DFT results

Formula, Symmetry, Case, Theory, Lowest optical phonon at the zone centre (negative if imaginary) [cm⁻¹], Mean electronic relative permittivity, Long-wavelength refractive index (mean over directions), expt.
layered hexagonal AlN, P63/mmc, +0.75% biaxial strain in the (10-10) plane, r2SCAN, 209.8, 4.322, 2.079, "unstrained AlN (P63mc): electronic permittivity 4.6; unstrained AlN (wurtzite, P63mc): refractive index 2.25 (at 400 nm)"